Calculated properties

MoGe2O6 in C2/c, (001) surface, 7.9 Å film by DFT-PBEsol => γ_surf 0.46 J m-2
Li2CaHfF8 in I-4, neutral H interstitial, 24-atom cell, from the pure elements by vdW-DF (remark: doubtful: it includes the strain energy of another functional's geometry) => defect formation energy 2.88 eV
LaCo4Al in P-6m2, Ge substituting for Al, 1 in 6 by PET-OMat-S (machine-learned potential) => substitution energy -0.19 eV
Cu4Ni4Pd in I4/mmm, no. 139, (100) slab, 7.6 Å film by PBEsol+SOC => vacuum work function 4.62 eV
NiZrGe in Pnma, no. 62, (001) slab, 3.6 Å film by DFT-PBEsol => calculated E_gap 0.00 eV
CrMo4Ta3 in P4/mmm, no. 123 by BEEF-vdW => mean density of states in a window of roughly ±0.4 eV centred on EF 0.616 states/eV per atom
Ir4ScY3 in P4/mmm, no. 123, neutral oxygen interstitial defect, 32-atom cell by DFT-r2SCAN => largest displacement magnitude among host-lattice atoms 0.363 angstrom
FeSb2O6 in P42/mnm, no. 136, (100) slab, 7.0 Å film by N12 => net magnetic moment μ 0.46 μB/atom
fergusonite-type europium orthotantalate, nitrogen incorporated on the oxygen sublattice (3-fold site), 1 in 16 by DFT-PBEsol => cell parameter a 7.051 angstrom, lattice constant b 11.03 angstrom, c-axis lattice parameter 5.094 angstrom, d_avg (doped site to nearest atom) 1.986 angstrom, ΔV_atom/V_atom 0.601 %
Ga2SSeTe in Cm, no. 8, (010) slab, 7.8 Å film by DFT-r2SCAN => valence band maximum below the vacuum level 5.87 eV
La4SbP2Se in P2/m, no. 10, arsenic incorporated on the phosphorus sublattice (site 1 of 2), 1 in 8 by DFT-r2SCAN => cell parameter a 7.573 angstrom, lattice constant b 4.379 angstrom, c-axis lattice parameter 7.654 angstrom, doped-site bond distance d_avg, averaged over the 6 nearest neighbours 3.080 angstrom, ΔV_atom/V_atom 0.399 %
BaSrCu6O8 in Immm by DFT-HSE06 (remark: doubtful) => net magnetic moment μ 0.12 μB/atom
ordered In0.8Al0.2P0.8Sb0.2 in Imm2, no. 44, (010) slab, 8.4 Å film by N12 => valence band maximum below the vacuum level 4.42 eV
PbPdF6 in R-3m, no. 166, neutral hydrogen interstitial defect, 32-atom cell by DFT-PBEsol => total magnetization of the cell 1 μB, maximum atom-resolved spin moment 0.573 μB
ordered CsPbI2.25Br0.75 in Pm, no. 6 by PET-MAD-S 1.6 (machine-learned potential) => heat of formation -1.42 eV atom⁻¹
RuCuO4 in P21/c by DFT-PBEsol => lowest optical phonon frequency at Γ (imaginary shown as negative) 120.4 cm-1